Within r²SCAN on HSE06 geometries, O incorporated on the N sublattice paired with C incorporated on the Si sublattice (O_N–C_Si) in β-silicon nitride (q = -2, S = 1/2, 3-fold coordinated N site with a mean Si–N distance of 1.74 Å, approximate C1 symmetry) is found to have a net spin on all the C atoms of 0.70 electrons, a net spin on all the N atoms of 0.18 electrons, a net spin on all the O atoms of 0.03 electrons and a net spin on all the Si atoms of 0.09 electrons.